Computed values

With GGA-PBEsol, we obtain for TaAl3 (I4/mmm) (D022 structure, in tension along [111], other stresses relaxed) (remark: the same calculation in r2SCAN missed its lab check; in r2SCAN an instability sets in before the peak) an ideal tensile strength (first maximum of the true stress) of 21.8 GPa.
With RPBE, we obtain for interstitial H at the Σ5 (210)[001] symmetric tilt grain boundary in fcc Cu (hydrogen at an areal density of one atom per 0.14 nm² of interface, tensile loading normal to the interface at 0 K, no transverse strain allowed, 30-site bicrystal with a minimum width of 3.6 Å and interfaces 12 Å apart) (remark: not checked against measurements; usually a few % past an instability) a theoretical tensile strength from the maximum of the normal stress–strain curve of 11.3 GPa.
Calculations on TaC (Fm-3m, cubic) (under uniaxial tension along [111], all other stress components relaxed) with r²SCAN (remark: this method missed its lab check; in r2SCAN an instability sets in before the peak) yield an ideal tensile strength (first maximum of the true stress) of 89.1 GPa and a σ_ideal/E of 0.184.
Calculations on InAs (F-43m, cubic) (stretched along [111] with all other stress components relaxed to a constant 8 GPa hydrostatic pressure, stress and strain in excess of their hydrostatic values) with HSE06 on r²SCAN geometries (remark: not checked against measurements; a rough estimate, from a coarse k-mesh) yield an ideal strength in tension, estimated at the strain where the r2SCAN stress peaks of 21.2 GPa.
With HSE06 on r²SCAN geometries, we obtain for a periodically ordered alloy containing 1 Mn_Ga per 8 Ga lattice sites in GaAs (F-43m, cubic) (charge-neutral Ga7MnAs8 cell with F-43m symmetry, under [111] uniaxial tensile stress, remaining stresses zero) (remark: not checked against measurements; a rough estimate, from a coarse k-mesh; earlier instabilities weren't tested) an ideal strength in tension, estimated at the strain where the r2SCAN stress peaks of 12.3 GPa.
With GGA-PBEsol, we obtain for a periodically ordered alloy containing 1 P_Mo per 16 Mo lattice sites in Mo (Im-3m, cubic) (Mo15P cell in Pm-3m, no net charge, uniaxial-stress tension in [100], other stress components zero) (remark: not checked against measurements; earlier instabilities weren't tested) an ideal tensile strength (first maximum of the true stress) of 23.9 GPa, an engineering strain at the peak of the tensile stress–strain curve of 12.5 % and a change in ideal tensile strength relative to the pure host of -20.7 %.
Calculations on Zr substituting for Ni at the Σ5 (310)[001] symmetric tilt grain boundary in CsCl-type NiAl (zirconium at an areal density of one atom per 0.52 nm² of interface, tensile loading normal to the interface at 0 K, no transverse strain allowed, 112-site bicrystal with a minimum width of 5.7 Å and interfaces 13 Å apart) with GGA-PBEsol (remark: not checked against measurements; usually a few % past an instability) yield a theoretical tensile strength from the maximum of the normal stress–strain curve of 18.6 GPa.
Calculations on AlP (F-43m, cubic) (under uniaxial tension along [110], all other stress components relaxed) with GGA-PBEsol (remark: the same calculation in r2SCAN missed its lab check) yield an ideal tensile strength (first maximum of the true stress) of 14.8 GPa.
Calculations on a periodically ordered alloy containing 1 B_N per 8 N lattice sites in TiN (Fm-3m, cubic) (neutral Ti8N7B cell of symmetry Fm-3m, in tension along [100], other stresses relaxed) with r²SCAN (remark: not checked against measurements; earlier instabilities weren't tested; the pure host has one before its peak) yield an ideal tensile strength (first maximum of the true stress) of 30.9 GPa, an engineering strain at the peak of the tensile stress–strain curve of 15 % and a change in ideal tensile strength relative to the pure host of -3.0 %.
Calculations on MoSi2 (P6222, hexagonal) (C40-type, [2-1-10] tensile loading, transverse and shear stresses relaxed) with r²SCAN (remark: this method missed its lab check; treated as a metal, though r2SCAN gives it a small gap) yield an ideal tensile strength (first maximum of the true stress) of 32.0 GPa and a σ_ideal/E of 0.079.
With GGA-PBEsol, we obtain for a periodically ordered alloy containing 1 Be_In per 8 In lattice sites in InP (F-43m, cubic) (charge-neutral In7BeP8 cell with F-43m symmetry, under [111] uniaxial tensile stress, remaining stresses zero) (remark: not checked against measurements; earlier instabilities weren't tested) an ideal tensile strength (first maximum of the true stress) of 11.0 GPa, an engineering strain at the peak of the tensile stress–strain curve of 20 % and a change in ideal tensile strength relative to the pure host of -12.0 %.
Calculations on the (11-21)/[1-100] symmetric tilt GB in hcp Ti (tensile test perpendicular to the GB plane at 0 K with fixed in-plane lattice parameters, 36-site bicrystal 5.1 Å wide at its narrowest, GBs 13 Å apart, E_cut = 450 eV) with RPBE (remark: not checked against measurements; a lower structure of the boundary may exist; the cell's two boundaries interact; usually a few % past an instability) yield a theoretical tensile strength from the maximum of the normal stress–strain curve of 16.1 GPa.
Calculations on NbAl3 (I4/mmm) (D022 structure, under a constant hydrostatic tension of 2 GPa, in tension along [100], other stresses relaxed, stress and strain counted from the hydrostatic state) with GGA-PBEsol (remark: not checked against measurements; in r2SCAN an instability sets in before the peak) yield an ideal tensile strength (first maximum of the true stress) of 20.9 GPa and an engineering strain at the peak of the tensile stress–strain curve of 14.5 %.
Calculations on IrSi (Pnma, orthorhombic) (MnP-type, b < a < c, uniaxial tension along [010], all other stress components relaxed) with RPBE (remark: the same calculation in r2SCAN missed its lab check; in r2SCAN an instability sets in before the peak) yield an ideal tensile strength (first maximum of the true stress) of 20.3 GPa.
Calculations on GaSb (F-43m, cubic) (stretched along [111] with all other stress components relaxed to a constant 8 GPa hydrostatic pressure, stress and strain in excess of their hydrostatic values) with GGA-PBEsol (remark: not checked against measurements) yield an ideal tensile strength (first maximum of the true stress) of 14.8 GPa and an engineering strain at the peak of the tensile stress–strain curve of 17.5 %.
Calculations on ZrB2 (P6/mmm, hexagonal) (AlB2 prototype, [2-1-10] tensile loading, all other stresses zero) with RPBE (remark: the same calculation in r2SCAN missed its lab check; in r2SCAN an instability sets in before the peak) yield an ideal tensile strength (first maximum of the true stress) of 56.1 GPa.